Calculated properties

Compound; Symmetry; System; Functional; Remark; Result; experiment
V2W7; P-3m1; substitutional molybdenum on the tungsten site (next to 1 V and 7 W), substitution level 1/28; SCAN; -; density of states within about 0.4 eV of the Fermi level 0.421 states/eV per atom; -
BiAs3S6; P2_1/m; -; N12; -; mean electron effective mass 0.47 electron masses; -
Au3Cu2; I4/mmm; (110) surface, 6.0 Å film; DFT (PBEsol); -; surface energy 1.39 J/m²; Cu0.4Au0.6 (alloy): mean surface energy 0.91 J/m² (1123 K)
Ba2AuSi; R3m; (11-20) surface, 8.9 Å film; BEEF-vdW; doubtful: it includes the strain energy of another functional's geometry; surface energy 0.48 J/m²; -
CaPtGe; Imm2; (100) surface, 8.6 Å film; DFT (PBEsol); -; surface energy 1.19 J/m²; -
La2NiGa6; Fm-3m; (110) face, 12.5-Å-thick slab; r2SCAN meta-GGA; -; work function 3.93 eV; -
BeZn3O4; Pmn2_1; substitutional indium on the zinc site (site 1 of 2), substitution level 1/12; PET-OMat-S (machine-learned potential); -; substitution energy 1.41 eV; -
Mg2Si; Fm-3m; -; r2SCAN meta-GGA; -; "onset of strong absorption (10 per μm) 2.409 eV; reflectance at 589 nm 43.88 %; refractive index at 589 nm 4.925; extinction coefficient at 589 nm 0.030; extinction coefficient at 193 nm 2.194"; refractive index 4 (at 550 nm, approximate value)
In4Ga4SeSTe6; Pm; -; DFT (PBEsol); -; formation energy -0.29 eV per atom; -
ZnAl3; P4/mmm; -; DFT (PBEsol); doubtful; mean Fermi velocity 10.28 10⁵ m/s; -
La5Tl3; C2/c; neutral thallium interstitial, simulation box of 32 atoms; r2SCAN meta-GGA; -; density of states within about 0.4 eV of the Fermi level 0.908 states/eV per atom; -
AuSn4Sb5; Fmmm; -; HSE03; -; calculated band gap 0.00 eV; -